{"formula": "gas-phase reaction AlMe2(iPr) → AlHMe2 + propene", "xc": "PBE0-D3(BJ)", "transition-state imaginary wavenumber (magnitude) [1/cm]": 704, "transition-state C-H bond length (bond being broken) [Å]": 1.697, "transition-state Al-C bond length (bond being broken) [Å]": 2.152, "Al···H separation in the TS structure for the nascent bond [Å]": 1.677}
{"formula": "CaIr2B2", "sg": "Fddd, No. 70", "case": "r2SCAN structure, axes a < b < c", "xc": "LAK", "G/A (ballistic) across (001) [×10¹⁵ S/m²]": 0.131, "G/A (ballistic) across (100) [×10¹⁵ S/m²]": 0.152, "G/A (ballistic) across (010) [×10¹⁵ S/m²]": 0.231, "G/A (ballistic) across (110) [×10¹⁵ S/m²]": 0.181, "G/A (ballistic) across (101) [×10¹⁵ S/m²]": 0.163, "G/A (ballistic) across (011) [×10¹⁵ S/m²]": 0.202}
{"formula": "GaAs", "sg": "F-43m, No. 216", "case": "As on Ga's site at the As core of the 30° Shockley partial, Burgers vector 1/6⟨112⟩, line along ⟨110⟩, glide plane (111), core structure: glide set, with its core atoms paired along the line, one defect per 16.0 Å of line", "xc": "DFT-r2SCAN", "remark": "not checked against measurements", "0/-2 charge-state transition energy at the dislocation core, referenced to the bulk valence band edge [eV]": 0.57, "(+2/+1) transition level above the bulk valence band maximum for the defect in bulk material [eV]": 0.22, "(+1/0) transition level above the bulk valence band maximum for the defect in bulk material [eV]": 0.61}
{"formula": "gaseous Si(iPr)4", "xc": "PBE0-D3(BJ)", "permanent electric dipole moment [D]": 0.00, "energy of the highest occupied molecular orbital [eV]": -7.25, "theoretical ΔE_HOMO-LUMO [eV]": 7.01, "zero point energy [kJ/mol]": 989.5, "S⦵(298 K) [J/(mol K)]": 564, "harmonic wavenumber of the most intense infrared absorption [1/cm]": 3030}
{"formula": "amorphous In-Ga-Zn oxide (In:Ga:Zn = 2:1:1)", "case": "O atom (bonded to 2 In and 2 Zn; 3.09 Å from the defect) at interstitial H (charge -1; as H on metal; nearest metals Zn at 1.6 Å, In at 2.0 Å, In at 2.4 Å, Zn at 2.8 Å and Ga at 3.7 Å)", "xc": "LAK on r2SCAN geometries", "remark": "such values missed their lab check; a learned potential made the glass; usually not the lowest form at this charge; includes a lasting rearrangement of the glass", "¹⁷O quadrupole coupling constant (C_Q) [MHz]": -2.26}
{"formula": "lone Cu adatom on the Co-alloyed W(110) surface, with Co in 25% of top-layer sites", "xc": "DFT-PBEsol", "remark": "the added element's arrangement is assumed", "minimum adatom–Co distance in the ground-state adsorption geometry [Å]": 2.33, "vertical distance above the outermost atom of the clean surface, at the minimum-energy site [Å]": 1.57, "Bader partial charge at the energetically preferred site [e]": -0.22, "absolute Hirshfeld spin moment of the adatom at its most stable site [μ_B]": 0.00}
{"formula": "La,Ce-codoped polar orthorhombic (Pca2_1) HfO2 with La on 12.5% and Ce on 6.25% of the cation sites and compensating vacancies on 3.12% of the O sites", "case": "stress-free, one quasi-random Hf26La4Ce2O62 cell", "xc": "r2SCAN+rVV10", "remark": "the polar phase is strongly distorted", "effective coordination number of O": 3.3, "average bond length of O [Å]": 2.155}
{"formula": "m-HfO2", "case": "nickel on the hafnium site, net spin 2 μB at charge -2 and 1 μB at charge -3", "xc": "DFT-r2SCAN", "configuration coordinate displacement ΔQ for the -2/-3 transition [amu^½ Å]": 7.95, "largest atomic displacement between the -2 and -3 charge states [Å]": 0.94}
{"formula": "one Si atom replacing Hf in the TiN(111)/o-Hf0.5Zr0.5O2/TiN(111) structure with 5.6 added O per nm²", "case": "2.0 Å from the electrode's outer plane at interface 1, at a site bonded to 7 O, 6.3×10¹³ per cm²", "xc": "DFT-PBEsol", "remark": "one site in one model; the defect moves or rebonds away from this site; not checked against measurements", "formation energy at the electrode Fermi level, referenced to Si and hcp Hf [eV]": 2.83}
{"formula": "gaseous GeF4(SMe2)", "xc": "PBE0-D3(BJ)", "permanent electric dipole moment [D]": 6.29, "energy of the highest occupied molecular orbital [eV]": -8.34, "theoretical ΔE_HOMO-LUMO [eV]": 7.08, "zero point energy [kJ/mol]": 229.8, "S⦵(298 K) [J/(mol K)]": 440, "harmonic wavenumber of the most intense infrared absorption [1/cm]": 721}
{"formula": "surface reaction Si2H6_ads → SiH3SiH2_ads + H_ads on Mo(110) with 2.9 × 10¹⁴ cm⁻² of preadsorbed (CH3)3CN", "case": "1.75 nm² cell", "xc": "RPBE//rev-vdW-DF2", "remark": "an adsorbed state may be short-lived; the saddle is mainly another motion than the bond's breaking", "reverse reaction barrier with respect to separately adsorbed products [eV]": 2.55}
{"formula": "CH3NH2 adsorbed on Si-terminated NiSi2(111)", "xc": "optB88-vdW//rev-vdW-DF2", "remark": "the same calculation in rev-vdW-DF2 missed its lab check on binding energies", "free energy of adsorption with harmonic vibrational contributions at 200 °C and 10 Pa [eV]": 0.18, "free energy of adsorption with harmonic vibrational contributions at 300 °C and 10 Pa [eV]": 0.42, "free energy of adsorption with harmonic vibrational contributions at 400 °C and 10 Pa [eV]": 0.66}